DFT results

DFT-LDA predicts that an ultrathin sheet of Ge2C3 (space group R3m, #160) (2-layer stack) (remark: doubtful) has a work function Φ of 4.93 eV.